{"compound": "the reaction CH3CH2I* → C2H5* + I* on Ru(0001) precovered with 5.9 CH3 per nm²", "system": "1.02 nm² cell", "method": "r2SCAN+rVV10//rev-vdW-DF2", "remark": "the same calculation in rev-vdW-DF2 missed its lab check on clean surfaces' barriers", "intrinsic activation energy of the surface step, from the adsorbed reactant [eV]": 0.02, "reverse activation energy relative to the separately adsorbed products [eV]": 1.77, "transition-state destabilisation relative to the clean surface, both energies referenced to the gas (positive = less stable) [eV]": 0.64}